DFT results

With DFT-HSE06, we obtain for HfTiVTa2C5 in Pm an average DOS within approximately ±0.4 eV of the Fermi level of 0.242 states/eV per atom and an energy of mixing ΔE_mix (reference states: Ti2VTa2C5 and Hf2VTa2C5, both in space group R3m) of 14.72 meV/atom.

With TM, we obtain for NiBiSe in P213 an average DOS within approximately ±0.4 eV of the Fermi level of 0.500 states/eV per atom.

Calculations on PtAu5Sn6Sb6 in P1 (middle pair) with DFT-r2SCAN (remark: doubtful) yield an average DOS within approximately ±0.4 eV of the Fermi level of 0.460 states/eV per atom.

Calculations on Ti2RhGa3 in P63/mmc with HISS yield an average DOS within approximately ±0.4 eV of the Fermi level of 0.401 states/eV per atom.

Calculations on a neutral Sc antisite on the Cu site (Sc_Cu) in Sc4IrNiCu2 in R-3m (simulation box of 32 atoms) with DFT-r2SCAN yield an average DOS within approximately ±0.4 eV of the Fermi level of 0.678 states/eV per atom.

With DFT (LDA), we obtain for a neutral Bi antisite on the Te site (Bi_Te) in Y4GeBi2Te in P2/m (simulation box of 32 atoms) an average DOS within approximately ±0.4 eV of the Fermi level of 0.252 states/eV per atom.

Calculations on Cu7Zn2Ga2 in Imm2 with r²SCAN+rVV10 yield an average DOS within approximately ±0.4 eV of the Fermi level of 0.258 states/eV per atom.

Calculations on a neutral Se vacancy (site 2 of 3) in Hf4SSe3Te4 in Pm (24-atom cell) with SCAN+rVV10 yield an average DOS within approximately ±0.4 eV of the Fermi level of 0.312 states/eV per atom.